At the DFT-r2SCAN level, AlB5N6 (space group P-62m) (+1.5% uniaxial strain along [1-100]) shows a calculated band gap of 4.38 eV. According to HSE06@PBE, HfSi2O6 (space group C222) has a calculated band gap of 6.75 eV. According to PBE0@PBE, a sheet of PbI2 has a calculated band gap of 3.93 eV. At the DFT-HSE06 level, Ge3SSe2 (space group Immm) shows a calculated band gap of 0.00 eV.